DFT results

- Ta$_3$B$_4$ (tantalum boride) (Immm, #71), +1.2% biaxial strain parallel to (001): PBEsol calculated band gap E$_g$ 0.00 eV
- InGaO$_3$ II, strained +2.25% in shear between [11-20] and [0001]: r2SCAN energy relative to the unstrained structure 1.824 meV atom⁻¹, σ$_{shear}$ 2.251 GPa
- MnFeCo$_4$Ga$_2$ intermetallic (P4/mmm, #123): HSE06 (remark: doubtful: it includes the strain energy of another functional's geometry) formation enthalpy -0.21 eV per atom
- LuAu$_2$ intermetallic (P6/mmm, #191), +3.6% [0001] uniaxial strain, lateral dimensions fixed: PET-OMat-S (machine-learned potential) lowest q = 0 optical phonon frequency ν$_{opt}$ (minus sign if imaginary) 38.24 1/cm
- In7PBi4Sb2 (R3m): SevenNet-l3i5 (machine-learned potential) (remark: without LO-TO splitting) maximum zone-center phonon frequency (no LO-TO splitting) 276 1/cm
- NbW$_3$Mo intermetallic (Fmm2, #42), under an applied pressure of 8 GPa: r2SCAN longest Mo–neighbour distance in the first coordination sphere 2.735 Å, dilatation ΔV/V -2.671 %
- Ag5Cu3 (Amm2): PBEsol volume 14.7 Å³/atom
- TiFe2In (P4/mmm), spins parallel: WC net magnetic moment μ 0.19 μB/atom
- InB$_2$NAs$_2$ (P3m1, #156): HSE06 calculated band gap E$_g$ 0.00 eV
- Na3AuTe2 (No. 214): HSE06 calculated band gap E$_g$ 2.93 eV
- Mn$_2$Zn$_3$Al$_3$ intermetallic (Pmmm, #47): PET-OMat-S (machine-learned potential) (remark: without LO-TO splitting) maximum zone-center phonon frequency (no LO-TO splitting) 350 1/cm
- Ba$_2$I$_3$Br (P-3m1, #164): PET-MAD-S 1.6 (machine-learned potential) formation enthalpy -2.22 eV per atom
- MgZn3Po4 (P-43m): revM11 calculated smallest valence-to-conduction band gap at the same k-point 4.208 eV
- BaAl$_2$O$_4$ (barium aluminum oxide) (P6$_3$22, #182), +2.4% axial strain in the [0001] direction: AK13 (remark: doubtful) hole effective mass m$_h$* harmonically averaged over directions 2.441 m_e
- TaWMo$_2$C$_4$ (tantalum tungsten molybdenum carbide) (P3m1, #156), under an applied pressure of 1.5 GPa: r2SCAN density of electronic states g(E) within roughly 0.2 eV on either side of the Fermi level 0.325 states/eV per atom
- Nb$_2$Fe$_3$Sn$_2$ intermetallic (R3m, #160): HSE06 volume 15.2 Å³/atom
- MnRh$_2$WO$_8$ (manganese rhodium tungsten oxide) (Cmmm, #65), under biaxial strain of -3.6% in the (100) plane, other dimensions fixed: PET-OMat-S (machine-learned potential) energy relative to the unstrained structure 48.59 meV atom⁻¹, mean in-plane stress σ$_∥$ (positive = tensile) -20.71 GPa
- CsUO$_3$Br (P2$_1$/m, #11), +2% axial strain in the [010] direction: PBEsol (remark: without LO-TO splitting) maximum zone-center phonon frequency (no LO-TO splitting) 822 1/cm
- CaMgPH (R-3m): PBEsol static k value 14.4
- SrIn intermetallic (R-3m, #166), initial space group R-3m: r2SCAN bulk modulus B 24 GPa
- Ti$_2$Ag$_3$Al$_3$ intermetallic (Pmmm, #47), constrained to the Ti$_2$Zn$_3$Al$_3$ lattice: r2SCAN mean nearest-neighbor separation 2.719 Å, Ag-site bond length averaged over the 12 nearest neighbours 2.773 Å
- Hf$_4$ZrSe$_{10}$ (hafnium zirconium selenide), two-dimensional crystal, ε$_{biax}$ = +1.5% in plane: r2SCAN hole effective mass m$_h$* harmonically averaged over directions 0.207 m_e, energy relative to the unstrained structure 5.006 meV atom⁻¹, mean normal membrane stress (tension positive) 1.256 N/m
- LiLa$_2$RuO$_6$ (lithium lanthanum ruthenium oxide) (C2/m, #12): M06 net magnetic moment μ 0.30 μB/atom
- K3Na2Br5 (I4/mmm): r2SCAN volume 32.5 Å³/atom
- phenanthrene (C$_{14}$H$_{10}$), under an applied pressure of 6 GPa: HSE06+D3(BJ) (remark: doubtful: the cell isn't fully relaxed) calculated smallest valence-to-conduction band gap at the same k-point 3.163 eV
- TaCoRu intermetallic (P6$_3$/mmc, #194): PBEsol lowest q = 0 optical phonon frequency ν$_{opt}$ (minus sign if imaginary) 88.53 1/cm
- H$_6$VO$_3$F$_3$ (R3m, #160), under an applied pressure of 3 GPa: PBEsol unit cell dimension a 7.102 Å, cell parameter along the c axis 7.436 Å, D$_{calc}$ 2.484 g/cm3, mean nearest-neighbor separation 1.195 Å, shortest bond length from H to its first coordination sphere 1.010 Å, longest H–neighbour distance in the first coordination sphere 1.010 Å
- Zr$_3$Se$_2$Te$_4$ (P-3m1, #164): r2SCAN+D3(BJ) volume 29.0 Å³/atom
- Sr$_3$In$_2$O$_6$ (strontium indium oxide) (I4/mmm, #139), -0.75% biaxial strain parallel to (001): HLE16 electron effective mass 0.40 m_e
- Mg$_3$TiRh$_4$ intermetallic (P4/mmm, #123), +2.4% axial strain in the [001] direction: r2SCAN unit cell dimension a 4.305 Å, cell parameter along the c axis 6.357 Å, D$_{calc}$ 7.505 g/cm3, mean nearest-neighbor separation 2.660 Å, shortest bond length from Mg to its first coordination sphere 2.644 Å, longest Mg–neighbour distance in the first coordination sphere 2.708 Å
- LuIn2BiTe4 (P2/m): PET-OMat-S (machine-learned potential) G$_H$ 16.95 GPa, VRH-averaged elastic modulus E 42.23 GPa, polycrystalline Poisson's ratio ν (Hill average) 0.246, speed of sound (longitudinal, polycrystalline) 2.719 km s⁻¹, S-wave velocity of the polycrystalline material 1.579 km s⁻¹, Debye characteristic temperature from elastic data 160.5 K
- Magnéli phase Ti$_9$O$_{17}$, +2% biaxial strain parallel to (010): LDA density of electronic states g(E) within roughly 0.4 eV on either side of the Fermi level 0.539 states/eV per atom